| Compound | Case | Theory | Remark | Result |
|---|---|---|---|---|
| wurtzite AlN with Li on 4.17% of the cation sites and Ta on 4.17% of the cation sites | stress-free, one quasi-random Al44Li2Ta2N48 cell, single domain | r2SCAN+rVV10 | this method missed its lab check | piezoelectric charge coefficient (d33) 7.2 pm/V; piezoelectric charge coefficient (d31) -2.8 pm/V; piezoelectric charge coefficient (d15) -2.6 pm/V; film piezoelectric modulus d33,f under substrate clamping, along c 5.36 pm/V |
| OH-terminated α-cristobalite SiO2(101) bearing 4.9 single Si–OH groups per square nanometer | C atom (in a molecule with no bond to the surface; bonded to 2 H, N and C; one of 8 alike) of intact adsorbed Hf(NEt2)4, adsorbate coverage of 0.61 per nm² | r2SCAN ΔSCF on r2SCAN+rVV10 geometries | not checked against measurements; at best metastable, as a reacted form is lower | core-level C 1s binding-energy shift (relative to C bonded to 2 H, N and C in gaseous Hf(NEt2)4) 0.40 eV; initial-state part of the C 1s shift (relative to C bonded to 2 H, N and C in gaseous Hf(NEt2)4) 0.82 eV; final-state (screening) part of the C 1s shift (relative to C bonded to 2 H, N and C in gaseous Hf(NEt2)4) -0.42 eV |
| Al(CH3)2F* → Al(CH3)F* + CH3* on Al/Rh-terminated RhAl(110) | - | optB88-vdW//rev-vdW-DF2 | this method puts whole depositions too far uphill | reaction energy with each species adsorbed separately -0.09 eV |
| pseudomorphic Re on Al(111) | 3 monolayers | r2SCAN+rVV10 | - | electron work function 4.88 eV; shortest interfacial bond length to substrate Al 2.68 Å; top-layer spin magnetic moment per atom (Hirshfeld, absolute value) 0.00 μ_B; d-band center of the top layer relative to the Fermi level -0.51 eV |
| the gas-phase ion-pair formation e⁻ + ZrCl2(OMe) → ZrCl2⁻ + OCH3⁺ (rearranged) + e⁻ | - | r2SCAN-D4//ωB97X-D3(BJ) | not checked against measurements | 0 K thermochemical threshold energy 11.20 eV |
| bare Ru(0001) | N atom (bonded to 2 C and Si, and to Ru of the surface) of intact adsorbed SiMe3(NEt2), coverage 0.99 per nm² | PBEsol ΔSCF on r2SCAN+rVV10 geometries | not checked against measurements | core-level N 1s binding-energy shift (relative to N bonded to 2 C and Si in gaseous SiMe3(NEt2), after adding the adsorbate-free surface's work function) 0.77 eV |
| O vacancy in the vicinity of the a-InGa3Zn2O8/a-HfO2 interface | 3-coordinated site (all Hf) in amorphous HfO2, 4.4 Å away from interface 1 | HSE | one site in one model | total spin magnetization in charge state 0 0.00 μ_B; closest Hf–Hf distance across the vacancy at charge 0 3.09 Å |
| gas-phase reaction [W(NMe2)5]2 → 2 W(NMe2)5 | - | ωB97M-V//PBE0-D3(BJ) | not checked against measurements; spin-contaminated; a ground state's spin is unsure; the dimer is a loose pair | dissociation enthalpy at 298 K 34.3 kJ/mol; Gibbs energy change on reaction at 298 K and 1 bar -26 kJ/mol; Gibbs energy change on reaction at 500 K and 1 bar -71 kJ/mol; Gibbs energy change on reaction at 700 K and 1 bar -115 kJ/mol |
| bare C54-TiSi2(001) | surface Ti atom (bonded to 6 Si, and to 2 F of the adsorbate; level with the adsorbate-free surface's top heavy atom) beside intact adsorbed MoF6, coverage 0.64 per nm² | RPBE ΔSCF on r2SCAN+rVV10 geometries | its lab check passed, but had no case like this; the thin slab distorts; the surface is metastable, as it has a lower form; partly dissociated, with a bond stretched by over 18%; its calibration, in a metal, may not carry over; at best metastable, as a reacted form is lower; a bond of the surface opens | BE(Ti 2p3/2) relative to the Fermi edge with single-line experimental calibration 454.34 eV |
| O-site N dopant in amorphous InGaZnO (In/Ga/Zn = 4/1/1) | O site, defect-free cell: d(O–Ga) = 2.00 Å, d(O–Zn) = 2.07 Å, d(O–In) = 2.27, 2.30 Å | r²SCAN | a learned potential made the glass; not checked against measurements, and a related check on crystals missed; one site in one model | transition level (+/-) above E_v 1.27 eV |
| Ti(N(CH3)2)2(HCl)(NH2)Cl adsorbed on N/Ti-terminated TiN(100) | - | RPBE//rev-vdW-DF2 | the same calculation in rev-vdW-DF2 missed its lab check | ΔE_form, energy zero set by solid Ti and CH4, NH3, HCl and H2 gases 1.30 eV |
| amorphous HfO2 bearing 6.7 OH groups per square nanometer | C atom (bonded to 4 C) of intact adsorbed tBuCOOH, adsorbate coverage of 0.84 per nm² | r2SCAN+rVV10 | one small patch, and a learned potential made the glass; at best metastable, as a reacted form is lower | shortest C–C bond 1.52 Å; longest C–C bond length 1.54 Å; height z (z = 0 at the top heavy atom of the adsorbate-free surface) 0.4 Å |